Calculated properties

CaNiBN (P4/nmm)
functional: DFT (r2SCAN)
lowest plasmon frequency: 12.24 eV
hyperbolic window width: 0.47 eV